Crystal; Symmetry; Theory; Surface energy [J/m2]
(001) As2 Zr1 surface; P4/nmm; r²SCAN; 0.8